Li16Al4SiTe12 [I23, #197] / Meep, on r2SCAN with the gap of HSE06 / wire-grid polarizer extinction ratio at 248 nm: 44.1 dB / 248 nm transmittance as a wire-grid polarizer: 39 %
Ca2LaInTe4 [I4/mmm], temperature: 300 / Boltzmann equation in PET-MAD, on a structure that the potential relaxed and DFT didn't / coherence (tunnelling) conductivity normalised to total κL at 300 K (BTE, MLIP force constants): 5.93 % / four-phonon scattering fraction for heat-carrying phonons at 300 K (BTE, MLIP): 15.9 % / Λ50 at 300 K (phonon BTE, MLIP): 13.8 nm / κph(300 K) along a from Boltzmann transport with a machine-learned force field: 3.20 W/m-K / lattice thermal conductivity κb at 300 K from BTE calculations with an ML potential: 3.20 W/m-K / c-axis phonon thermal conductivity κph at T = 300 K (Boltzmann transport equation, MLFF): 2.32 W/m-K